DFT results

[r2SCAN+rVV10] NiAg6Al (space group P4/mmm): energy of formation = 0.09 eV per atom
[r²SCAN] monoclinic Ni3PdZr3P4 (space group Pm): energy of formation = -1.06 eV per atom
[r²SCAN] tetragonal GaZnTi2 (space group P4/mmm): density of states within about 0.2 eV of the Fermi level = 0.830 states/eV per atom, mean Fermi velocity = 2.680 10⁵ m/s
[r2SCAN+rVV10] monoclinic C4H4Cl2HgN2O (space group P2_1/c), P = 4.5 GPa: mean electron mass = 1.53 electron masses
[GGA-PBEsol] beta-zirconium (space group Im-3m): density of states within about 0.2 eV of the Fermi level = 1.654 states/eV per atom, mean Fermi velocity = 4.299 10⁵ m/s
[r2SCAN+rVV10] monoclinic ZrVS2Se2 (space group C2/m): density of states within about 0.2 eV of the Fermi level = 0.365 states/eV per atom, spin polarisation near the Fermi level = 79.39 %, largest spin moment on one atom = 1.354 μB
[PET-OMat-S (machine-learned potential)] orthorhombic V2ZrC (space group Cmcm): volume = 12.9 Å³ per atom
[HSE] orthorhombic Ag2GeSSe2 (space group Cmc2_1), (001)-plane biaxial strain: -2.4%: longest distance from Ag to its first shell of neighbours = 2.711 Å, strain normal to the (001) plane = 2.112 %
[r²SCAN] monoclinic bismuth dioxide (BiO2) (space group C2/c), (001)-plane biaxial strain: +2%: mean electron mass = 0.69 electron masses
[BEEF-vdW] tetragonal Mg2CdZr (space group P4/mmm): volume = 21.8 Å³ per atom
[revTPSS] orthorhombic ordered Mg0.4Zn0.6O (space group Imm2) (remark: doubtful): hole mass (harmonic mean over directions) = 0.758 m_e
[r²SCAN] orthorhombic Ni5IrTaTi (space group Pmm2), (010)-plane biaxial strain: -0.5% (remark: doubtful: the average over energy may be far from the value at the Fermi level itself, and can even change the other way): density of states within about 0.2 eV of the Fermi level = 0.305 states/eV per atom